| Compound | Space group | System | Functional | Remark | Result |
|---|---|---|---|---|---|
| clean Al(111) | - | ordered monolayer of C6H6O (R-OH → RO* + ½ H2, R = phenyl), areal density 4.84 nm⁻², 2-molecule supercell | BEEF-vdW on rev-vdW-DF2 geometries | not checked against measurements; a thicker slab binds a little more weakly | energy of reaction per attached molecule starting from the unfunctionalised substrate and the gas (negative if downhill) -1.20 eV |
| 4H-SiC | P63mc | Cl on C's site next to vanadium (V, which isn't a vacancy) on Si's site, on the quasi-cubic site of C and the quasi-cubic site of Si, net spin 1 μB at charge +3 and 2 μB at charge +2 | HSE | - | (+3/+2) defect level above the top of the valence band 0.63 eV; (+3/+2) defect level below the bottom of the conduction band 2.51 eV |
| a shorted capacitor of polar (Pca21) ZrO2 (001) between Ti-ended TiN(111) electrodes | - | 8 cation planes thick, rock-salt TiN strained to fit the film, abrupt single-domain model, polarization counted from cubic fluorite, with 1/2 O removed for each outermost cation at its top interface, polarized toward the top interface | spin-polarized r2SCAN+rVV10 on geometries relaxed without spin | not checked against measurements; includes any change in the interface's reconstruction | ΔE vs. stoichiometric interface (ref. O$_2$, 0 K, no correction) 5.47 eV per O removed |
| surface reaction H$_2$O$_2$_ads → OOH_ads + H_ads on Rh(111) with 3.0 × 10¹⁴ cm⁻² of preadsorbed CH$_2$CHCH$_2$ | - | periodic surface cell of 1.01 square nanometres | optB88-vdW//rev-vdW-DF2 | the same calculation in rev-vdW-DF2 missed its lab check on clean surfaces' barriers; any barrier to entering the layer is left out; a reactant or product has no intact minimum | E$_{TS}$ relative to the gas-phase reactant -0.14 eV |
| Mn6 cluster on freestanding monolayer MoS$_2$ with one in 16 top S atoms missing | - | lowest-energy structure found, unreacted with the surface | GGA-PBEsol | the same calculation in r2SCAN+rVV10 missed its lab check; each separated part has a vacancy of its own; the program warned about an electronic state; a cluster changed between flat and heaped in this method; its magnetic state differs between methods; the flat form isn't level | E$_b$/n relative to isolated adatoms (positive = attractive) -0.74 eV; fragmentation energy into adsorbed clusters of 4 and 2 atoms 0.28 eV |
| β-Ga$_2$O$_3$ | - | Mg–Ga complex (Mg$_{\mathrm{Ga}}$–Ga$_{\mathrm{i}}$), charge +1, spin 1/2, on the Ga site with 6 O at a mean 2.00 Å, about C1 symmetry, nucleus: Mg with 6 O at 2.01 to 2.17 Å, part of the defect, 3.22 Å from the atom with the most spin | r2SCAN on HSE06 geometries | this charge is never the stable one; the sign means little, as η is near 1 | ²⁵Mg NQCC -2.90 MHz |
| HF$_2$⁻ attack on a Sn(OH)$_3$-OSn(OH)$_3$ cluster representing SnO$_2$ with Sn–O bond rupture in aqueous medium | - | no added explicit waters, c(etchant) = 1 mol dm⁻³, path starting with coordination of the new group to the metal | r2SCAN-D4/SMD//B3LYP-D4 | this method missed its lab check; the change with temperature is unreliable; the metal has fewer neighbors than in many solids, so may react far more easily than its film; the metal may hold too few waters; with so few waters the barrier may be far off; ωB97M-V's barriers on metals are below measured ones; forms with a further bridge, which can be much lower, were left out | log10 of the pseudo-first-order Eyring rate constant per bond in s⁻¹ at 80 °C and 1 mol/L etchant 6.6 |
| rutile O$_2$Sn | P4$_2$/mnm | Nb–vacancy complex (Nb$_{\mathrm{Sn}}$–V$_{\mathrm{Sn}}$), charge -2, spin 1/2, about C1 symmetry, nucleus: Sn with 6 O at 2.02 to 2.07 Å, 2.06 Å from the atom with the most spin | DD-PBE0 on HSE06 geometries | - | Voronoi spin population of the atom -0.007 electrons |
| uncovered (10$\bar{1}$0) surface of hexagonal wurtzite-type ZnO | - | ordered monolayer of the phosphonic acid C6H2F5O3P (R-PO(OH)2 → RPO3H* + H*, R = pentafluorophenyl, H* on a surface anion), areal density 3.98 nm⁻², 2-molecule supercell | rev-vdW-DF2 | this kind of calculation missed its lab check; protons moved, so the layer isn't quite the equation's product | ML thickness (top atom of uncoated substrate to top atom of film, leaving out H) 7.9 Å |
| a free-standing (112) film of 10 cation layers cut from tetragonal (P42/nmc) HfO2 | - | indexed on a 3.6 × 3.6 × 5.2 Å cell, bare | r2SCAN on r2SCAN+rVV10 geometries | not checked against measurements; it may have no barrier to the lower form; only metastable | surface energy γ (mean of both faces) 1.7 J m-2; E − E(bulk monoclinic P21/c) 536.4 meV per cation |
| amorphous InGaZnO4 (cooled at 3 K/ps) | - | O atom (bonded to 1 In, 1 Ga and 2 Zn; 2.91 Å from the defect) at an O vacancy (charge +2; the missing O was bonded to 2 In and 1 Ga; nearest metals Ga at 2.3 Å, In at 2.5 Å, Zn at 2.6 Å, In at 2.9 Å and Zn at 3.2 Å) | r²SCAN | not checked against measurements; a learned potential made the glass; includes a lasting rearrangement of the glass; without the cell's charged background, about 0.2 eV higher per unit of positive charge; with the core hole its sign may differ | initial-state oxygen 1s core-electron binding energy minus its mean value in the film without defects 0.17 eV; O 1s BE shift (initial state only, same atom, defective minus pristine) 0.28 eV |
| α-cristobalite SiO2(101) with 4.9 single silanols per nm² | - | reaction O-Ta(NMe2)4* + OH → O-Ta(NMe2)3(NMeCH2)* + H2O (hydrogen abstraction by a radical; following O-H* + Ta(NMe2)5 → O-Ta(NMe2)4* + HNMe2; the grafted Ta is bonded to one O of the surface), 1.63 nm² cell | r2SCAN+rVV10 | - | energy of the slab's highest occupied state with respect to vacuum prior to reaction -5.06 eV; E$_{LUMO}$ of the slab vs. vacuum (before the step) -1.26 eV; position of the slab's highest filled level on the vacuum scale following the reaction and release of any volatile product -3.30 eV; energy of the slab's lowest unoccupied state relative to the vacuum level after reaction and removal of any gas-phase product -1.87 eV |
| reaction (Cp)* → cyclo[CCHCHCHCH]* + H* on Ni-terminated δ-Ni2Si(100) (axes b < a < c) precovered with 15.3 Si per nm² | - | periodic surface cell of 1.05 square nanometres | r2SCAN+rVV10//rev-vdW-DF2 | the same calculation in rev-vdW-DF2 missed its lab check on clean surfaces' barriers; the surface itself rearranges; the barrier may be too high, as the path starts above the reactants' lowest state | E$_a$ from the adsorbed reactant 1.39 eV |
| polar Pca2₁ HfO$_2$ with cation-site fractions of 6.25% Sc and 3.12% Mo | - | stress-free, single Hf$_{29}$Sc$_2$MoO$_{64}$ special quasirandom structure, collective polarization reversal through the nonpolar tetragonal intermediate | DFT-LDA | the same calculation in r2SCAN+rVV10 missed its lab check; real films switch at far lower fields | intrinsic coercive field from the maximum slope of the switching path, forward 16.3 MV/cm; E$_c$,int from the path's maximum slope, backward direction 16.6 MV/cm |
| β-Si$_3$N$_4$(0001) slab terminated by 6.0 NH$_2$ and 6.0 NH per square nanometer of surface | - | N atom (in C6H18HfN3; bonded to 2 C and Hf; accepting an H bond from N; one of 3 alike) of the adsorbed product of the step N-H* + HfCp(NMe2)3 → N-Hf(NMe2)3* + CpH, θ = 0.67 nm⁻² | r2SCAN ΔSCF on r2SCAN+rVV10 geometries | not checked against measurements; the product may have lower forms | core-level N 1s binding-energy shift relative to N bonded to 2 C and Hf in gaseous HfCp(NMe2)3, a mean over 3 such atoms -1.54 eV; initial-state part of the N 1s shift relative to N bonded to 2 C and Hf in gaseous HfCp(NMe2)3, a mean over 3 such atoms -0.78 eV; core-hole screening contribution to the nitrogen 1s shift relative to N bonded to 2 C and Hf in gaseous HfCp(NMe2)3, mean of 3 such atoms -0.76 eV |
| ferroelectric o-phase (Pca21) Hf$_{0.5}$Zr$_{0.5}$O$_2$ (001) layer between two grounded Ti-terminated TiN (111) contacts | - | 8 cation planes thick, ordered alloy, rock-salt TiN strained to fit the film, abrupt single-domain model, polarization counted from cubic fluorite, with Sc in place of all the outermost cations and 1/2 O removed for each outermost cation at its top interface, polarized toward the top interface | r2SCAN+rVV10 | not checked against measurements; electrons in the film probably pin an interface's barrier; the film became distorted at an interface; the reference film became distorted at an interface | top-interface n-type SBH change from its stoichiometric value -0.03 eV |